Sc3Li2Zn [P4/mmm, tetragonal]
functional: MS-PBEl
electronic density of states near the Fermi level (within about 0.2 eV): 1.119 states/eV per atom

Ti2Ag [I4/mmm], +2% uniaxial strain along [100]
functional: DFT-PBEsol
electronic density of states near the Fermi level (within about 0.2 eV): 0.631 states/eV per atom
mean magnitude of the group velocity on the Fermi surface: 3.475 10⁵ m/s
ΔE vs. the undeformed cell: 1.317 meV/atom
uniaxial stress (+ tensile, − compressive): 1.862 GPa

Ru5Cu3 [P-6m2, hexagonal], in the Ru5Pt3 lattice
functional: DFT-HSE06
electronic density of states near the Fermi level (within about 0.2 eV): 0.609 states/eV per atom

IrPt2Al2 [P-3m1, trigonal]
functional: sX-LDA
electronic density of states near the Fermi level (within about 0.2 eV): 0.141 states/eV per atom

Co2Al2Si [P-3m1], +2% uniaxial strain along [0001], other dimensions held
functional: r²SCAN+rVV10
electronic density of states near the Fermi level (within about 0.2 eV): 0.593 states/eV per atom
ΔE vs. the undeformed cell: 4.836 meV/atom
uniaxial stress (+ tensile, − compressive): 5.990 GPa

MoRhPt2Al4 [P4mm]
functional: SOGGA11
electronic density of states near the Fermi level (within about 0.2 eV): 0.595 states/eV per atom

ordered TiIn0.2Al0.8 [P4/mmm, tetragonal]
functional: DFT-PBEsol
electronic density of states near the Fermi level (within about 0.2 eV): 0.869 states/eV per atom
G_VRH: 68.30 GPa
aggregate Young's modulus Y (VRH): 171.8 GPa
stiffness matrix element C11: 209.2 GPa
stiffness matrix element C12: 60.09 GPa
stiffness matrix element C13: 90.39 GPa

HfTaW2C4 [Cmmm], on the lattice of HfTaNb2C4
functional: MS0
electronic density of states near the Fermi level (within about 0.2 eV): 0.359 states/eV per atom